the Fe-Ir-Al compound FeIr3Al2 (P-3m1, no. 164) was studied in r2SCAN, where its maximum on-site magnetic moment equals 3.37 Bohr magnetons, its μ_0M_s equals 0.64 T, its Fermi-level spin polarization magnitude equals 34 % and its energy advantage of parallel spin alignment over the best alternative arrangement equals 35.5 meV per magnetic atom.
the yttrium cobalt hafnium nitride YCoHfN3 (R3m, no. 160) was studied in r2SCAN, where its maximum on-site magnetic moment equals 2.13 Bohr magnetons, its μ_0M_s equals 0.00 T and its energy advantage of parallel spin alignment over the best alternative arrangement equals -70 meV per magnetic atom.
VOF (P1) was studied in HSE06, where its maximum on-site magnetic moment equals 1.49 Bohr magnetons, its μ_0M_s equals 0.00 T and its energy advantage of parallel spin alignment over the best alternative arrangement equals -43 meV per magnetic atom.
MnSi2B2O8 (P21/c, no. 14) was studied in r2SCAN+U (remark: the magnetic order is undecided), where its maximum on-site magnetic moment equals 4.30 Bohr magnetons, its μ_0M_s equals 0.00 T and its energy advantage of parallel spin alignment over the best alternative arrangement equals 0.0 meV per magnetic atom.
La4AsO2 (P-3, no. 147) was studied in r2SCAN+rVV10, where its maximum on-site magnetic moment equals 0.25 Bohr magnetons, its μ_0M_s equals 0.00 T, its Fermi-level spin polarization magnitude equals 0.00 % and its energy advantage of parallel spin alignment over the best alternative arrangement equals -20 meV per magnetic atom.
Zr2W3Mn (P63/mmc) was studied in r2SCAN, where its maximum on-site magnetic moment equals 2.85 Bohr magnetons, its μ_0M_s equals 0.00 T, its Fermi-level spin polarization magnitude equals 0.00 % and its energy advantage of parallel spin alignment over the best alternative arrangement equals -91 meV per magnetic atom.
the aluminum zirconium molybdenum sulfide AlZrMoS5 (Pca21, no. 29) was studied in r2SCAN+rVV10, where its maximum on-site magnetic moment equals 1.68 Bohr magnetons, its μ_0M_s equals 0.00 T and its energy advantage of parallel spin alignment over the best alternative arrangement equals -141 meV per magnetic atom.
cobalt diselenide (Pnma, no. 62) was studied in r2SCAN (remark: the magnetic order is undecided), where its maximum on-site magnetic moment equals 0.43 Bohr magnetons, its μ_0M_s equals 0.04 T, its Fermi-level spin polarization magnitude equals 62 % and its energy advantage of parallel spin alignment over the best alternative arrangement equals 2.1 meV per magnetic atom.
Within r2SCAN+U, the yttrium nickel oxide Y2Ni2O5 (Pna21, no. 33) is found to have a maximum on-site magnetic moment of 1.65 Bohr magnetons, a μ_0M_s of 0.00 T and an energy advantage of parallel spin alignment over the best alternative arrangement of -23 meV per magnetic atom.
the manganese titanium oxide MnTi2O6 (I41/amd, no. 141) was studied in HSE06 (remark: the magnetic order is undecided), where its maximum on-site magnetic moment equals 2.60 Bohr magnetons, its μ_0M_s equals 0.00 T and its energy advantage of parallel spin alignment over the best alternative arrangement equals 0.0 meV per magnetic atom.
the Cr-Ni-Ga compound CrNi2Ga2 (Cmcm, no. 63) was studied in r2SCAN, where its maximum on-site magnetic moment equals 2.86 Bohr magnetons, its μ_0M_s equals 0.00 T, its Fermi-level spin polarization magnitude equals 0.00 % and its energy advantage of parallel spin alignment over the best alternative arrangement equals -472 meV per magnetic atom.
Within r2SCAN, the iron rhodium beryllium silicide Fe2Rh3Be4Si (P4/mmm, no. 123) is found to have a maximum on-site magnetic moment of 1.88 Bohr magnetons, a μ_0M_s of 0.00 T, a Fermi-level spin polarization magnitude of 0.00 % and an energy advantage of parallel spin alignment over the best alternative arrangement of -86 meV per magnetic atom.
NiSb3O6 (Pbam) was studied in r2SCAN+U+rVV10, where its maximum on-site magnetic moment equals 1.70 Bohr magnetons, its μ_0M_s equals 0.00 T and its energy advantage of parallel spin alignment over the best alternative arrangement equals -5 meV per magnetic atom.
the scandium nitride Sc7N (P63/mmc, no. 194) was studied in r2SCAN (remark: the magnetic order is undecided), where its maximum on-site magnetic moment equals 0.47 Bohr magnetons, its μ_0M_s equals 0.25 T, its Fermi-level spin polarization magnitude equals 10 % and its energy advantage of parallel spin alignment over the best alternative arrangement equals 0.0 meV per magnetic atom.
the magnesium iridium oxide Mg2IrO4 (Imma, no. 74) was studied in r2SCAN, where its maximum on-site magnetic moment equals 0.45 Bohr magnetons, its μ_0M_s equals 0.00 T and its energy advantage of parallel spin alignment over the best alternative arrangement equals -10 meV per magnetic atom.
Within r2SCAN, MgNpTiO6 (P-31c) is found to have a maximum on-site magnetic moment of 1.04 Bohr magnetons, a μ_0M_s of 0.00 T and an energy advantage of parallel spin alignment over the best alternative arrangement of -1.6 meV per magnetic atom.
Within r2SCAN, Ce2Al7 (Imma) is found to have a maximum on-site magnetic moment of 0.81 Bohr magnetons, a μ_0M_s of 0.00 T, a Fermi-level spin polarization magnitude of 0.00 % and an energy advantage of parallel spin alignment over the best alternative arrangement of -4 meV per magnetic atom.
the nickel gallium oxide Ni2Ga2O5 (C2/m, no. 12) was studied in r2SCAN+U (remark: the magnetic order is undecided), where its maximum on-site magnetic moment equals 1.71 Bohr magnetons, its μ_0M_s equals 0.13 T and its energy advantage of parallel spin alignment over the best alternative arrangement equals -58 meV per magnetic atom.
Within r2SCAN+rVV10, the lanthanum chromium arsenide LaCr3As3 (Pnma, no. 62) is found to have a maximum on-site magnetic moment of 3.39 Bohr magnetons, a μ_0M_s of 0.00 T and a Fermi-level spin polarization magnitude of 0.00 %.
In the lab, Fe3Al (Fm-3m) shows an ordered moment of 2.14 μB (D03, for Fe, the other Fe site, not Fe1) and a saturation magnetisation of 1.4 T. D03-ordered triiron aluminide was studied in r2SCAN, where its maximum on-site magnetic moment equals 2.64 Bohr magnetons, its μ_0M_s equals 1.79 T, its Fermi-level spin polarization magnitude equals 71 % and its energy advantage of parallel spin alignment over the best alternative arrangement equals 121 meV per magnetic atom.
RuSiO6 (Cm) was studied in r2SCAN+rVV10 (remark: the magnetic order is undecided), where its maximum on-site magnetic moment equals 1.08 Bohr magnetons and its μ_0M_s equals 0.06 T.
the lithium yttrium cobalt carbide LiY4Co3C4 (Fmmm, no. 69) was studied in r2SCAN, where its maximum on-site magnetic moment equals 1.60 Bohr magnetons, its μ_0M_s equals 0.00 T, its Fermi-level spin polarization magnitude equals 0.00 % and its energy advantage of parallel spin alignment over the best alternative arrangement equals -64 meV per magnetic atom.
Within r2SCAN+rVV10, Y2NiSnSe6 (Pmc21) is found to have a maximum on-site magnetic moment of 1.25 Bohr magnetons, a μ_0M_s of 0.00 T and an energy advantage of parallel spin alignment over the best alternative arrangement of -82 meV per magnetic atom.
FeSi3O8 (P2, no. 3) was studied in r2SCAN+U, where its maximum on-site magnetic moment equals 3.30 Bohr magnetons, its μ_0M_s equals 0.00 T and its energy advantage of parallel spin alignment over the best alternative arrangement equals -2 meV per magnetic atom.
Within r2SCAN+rVV10, TcClF3 (P-1, no. 2) is found to have a maximum on-site magnetic moment of 1.50 Bohr magnetons, a μ_0M_s of 0.00 T and an energy advantage of parallel spin alignment over the best alternative arrangement of -9.5 meV per magnetic atom.
La5Cr5O14 (C2/c) was studied in r2SCAN+U, where its maximum on-site magnetic moment equals 2.65 Bohr magnetons, its μ_0M_s equals 0.00 T and its energy advantage of parallel spin alignment over the best alternative arrangement equals -144 meV per magnetic atom.
Within r2SCAN, the tantalum molybdenum oxide TaMoO4 (I41md, no. 109) is found to have a maximum on-site magnetic moment of 1.53 Bohr magnetons, a μ_0M_s of 0.00 T and an energy advantage of parallel spin alignment over the best alternative arrangement of -46 meV per magnetic atom.
the Co-Cu compound Co3Cu5 (R-3m, no. 166) was studied in PBEsol (remark: the magnetic order is undecided), where its maximum on-site magnetic moment equals 1.58 Bohr magnetons, its μ_0M_s equals 0.21 T, its Fermi-level spin polarization magnitude equals 25 % and its energy advantage of parallel spin alignment over the best alternative arrangement equals -3 meV per magnetic atom.
the Y-Al compound Y2Al (P63/mmc, no. 194) was studied in r2SCAN (remark: the magnetic order is undecided), where its maximum on-site magnetic moment equals 0.26 Bohr magnetons, its μ_0M_s equals 0.11 T, its Fermi-level spin polarization magnitude equals 54 % and its energy advantage of parallel spin alignment over the best alternative arrangement equals 2.6 meV per magnetic atom.
Within r2SCAN, Tl5Y3S12 (C2) (remark: the magnetic order is undecided) is found to have a maximum on-site magnetic moment of 0.18 Bohr magnetons, a μ_0M_s of 0.01 T and an energy advantage of parallel spin alignment over the best alternative arrangement of -17 meV per magnetic atom.
the nickel niobium fluoride NiNbF8 (Cmmm, no. 65) was studied in r2SCAN+U+rVV10 (remark: the magnetic order is undecided), where its maximum on-site magnetic moment equals 1.03 Bohr magnetons, its μ_0M_s equals 0.00 T and its energy advantage of parallel spin alignment over the best alternative arrangement equals -1 meV per magnetic atom.
Within r2SCAN, the yttrium nickel nitride Y3Ni6N (C2/m, no. 12) (remark: the magnetic order is undecided) is found to have a maximum on-site magnetic moment of 0.46 Bohr magnetons, a μ_0M_s of 0.11 T, a Fermi-level spin polarization magnitude of 32 % and an energy advantage of parallel spin alignment over the best alternative arrangement of 0.0 meV per magnetic atom.